First-principles data

Q: What does r²SCAN+rVV10 give for one HCl molecule + free-standing holey graphene (six-atom ring vacancy, 6 rim atoms each decorated with a single H) (in the van der Waals well)?
A: The minimum distance between Cl of the molecule and H of the sheet is 3.02 Å, the minimum distance between Cl of the molecule and C of the sheet is 3.51 Å, the Cl-H bond length in the molecule is 1.287 Å, the maximum displacement magnitude u_max among sheet atoms is 0.37 Å and the total magnetic moment is 0.00 μB.

Q: What does r²SCAN+rVV10 give for one HCl molecule on free-standing monolayer h-BN with a ten-atom hole (two fused rings) whose 8 rim atoms each carry one H (the relaxed defect's two sides differ, and one is called the upper, in its physisorption well on the way out below)?
A: The minimum distance between Cl of the molecule and H of the sheet is 2.76 Å, the Cl-H bond length in the molecule is 1.289 Å, the maximum displacement magnitude u_max among sheet atoms is 0.53 Å and the total magnetic moment is 0.00 μB.